crystal; symmetry; system; method; remark; electron affinity [eV]
C16H10N4O8Zn2; P21/c; (10-1) surface, ending in 2 O (out of H2O4) over half a plane of C, H2O2 (out of H2O4) and CN, from the bulk band edges; HSE06; -; 3.5
Zn(N3)2; No. 5; (100) facet, top layer N, then N, N and Zn, from the bulk band edges; HSE06; -; 3.8
SrCuSeF; No. 129; (102) facet, top layer CuF, then SrSe, from the bulk band edges; HSE06; -; 1.8
K2(OH)Br; No. 11; (012) facet, top layer KHBr, then O, from the bulk band edges; r²SCAN; -; 1.1
Ag2HfTe3; No. 12; (20-1) facet, top layer Te, then Te and HfTe, from the bulk band edges; r2SCAN+rVV10; -; 4.4
Rb3TiF7; P4/mbm; (100) surface, ending in Rb over F, from the bulk band edges; HSE06; -; 2.2
InSbSe3; Pnma; (001) surface, ending in Se over Sb, from the bulk band edges; HSE06; -; 4.4
AsPO4; No. 62; (001) facet, top layer 2 O (out of PO2), then As, P (out of PO2) and O, from the bulk band edges; HSE06; -; 1.9
BaAgSF; No. 129; (101) facet, top layer Ba, then AgF, from the bulk band edges; r²SCAN; -; 1.2
double perovskite Ba2CaIrO6; -; (100) facet, top layer O, then 2 Ba, from the bulk band edges; r²SCAN; -; 3.4
C10H8CoN2S2; C2/c; (001) surface, ending in H (out of CHS) over H, C, CS (out of CHS) and C, from the bulk band edges; HSE06; -; 2.5
BiCuMgS3; No. 11; (100) facet, top layer S, then Mg, from the bulk band edges; r²SCAN; -; 3.9
AgMg2InSe4; No. 8; (001) facet, top layer Ag, then Se, from the bulk band edges; r2SCAN+rVV10; -; 4.2
Cu2BeSiS4; No. 121; (101) facet, top layer a half layer of Be, then S, from the bulk band edges; r²SCAN; -; 3.8
juangodoyite Na2Cu(CO3)2; P21/c; (001) surface, ending in NaO over CO, from the bulk band edges; HSE06; -; 3.3
ZnTa2O6; No. 60; (001) facet, top layer 2 O, then O, from the bulk band edges; r²SCAN; -; 4.4
Gd5Y11O24; No. 1; (001) facet, top layer Y3O4, then GdO2, from the bulk band edges; r²SCAN; -; 0.6
MgHg3Te4; No. 31; (010) facet, top layer MgHgTe2, then Hg2Te2, from the bulk band edges; r2SCAN+rVV10; -; 4.8
Ag2AlBSe4; No. 82; (102) facet, top layer 2 Se, then Ag2AlBSe, from the bulk band edges; HSE06; -; 3.8
BaCaMgSbAs; Cmc21; (010) surface, ending in Ba over Sb, from the bulk band edges; HSE06; -; 2.0
Ca2ZnSi2O7; P-421m; (110) surface, ending in half a plane of Zn over 2 O, from the bulk band edges; HSE06; -; 1.4
anhydrite (CaSO4); No. 63; (001) facet, top layer O, then CaSO2, from the bulk band edges; HSE06; -; 0.5
LaY(AsO4)2; I-4; (101) surface, ending in Y over O, from the bulk band edges; r²SCAN; -; 1.8
MnCrGeO6; No. 102; (100) facet, top layer 3 O, then MnCrGe, from the bulk band edges; r2SCAN+U; -; 7.2
GaAl3O6; No. 2; (101) facet, top layer GaAl, then 2 O, from the bulk band edges; HSE06; -; 3.3
Be2Sn2As3P; C2; (11-1) surface, ending in As over Be, from the bulk band edges; HSE06; -; 3.9
AuSeO3; No. 2; (001) facet, top layer a half layer of Au, then O, from the bulk band edges; HSE06; -; 5.1
pyrochlore Nd2Pt2O7; -; (331) facet, top layer O, then 2 Pt (out of NdPt3), O and O, from the bulk band edges; HSE06; 4f levels left out; 3.6
Sc3SbO7; No. 20; (001) facet, top layer 2 O, then ScSb, from the bulk band edges; HSE06; -; 2.2
Cd3Zn2TeSe4; Imm2; (100) surface, ending in Cd3Zn2TeSe4 over Cd3Zn2TeSe4, from the bulk band edges; HSE06; -; 4.4
SbO2; No. 52; (011) facet, top layer 0.5 O (out of 2 O), then a half layer of Sb, 1.5 O (out of 2 O) and Sb, from the bulk band edges; HSE06; -; 5.0
BiAs3S6; P21/m; (001) surface, ending in S over As, S and As, from the bulk band edges; r2SCAN+rVV10; -; 4.5